DFT results

- monoclinic Zn2Na3SbO6 (space group C2/m): AMSET (on r²SCAN's bands) μn (photodiode) 101.6 cm2/V·s, μh (photodiode) 3.6 cm2/V·s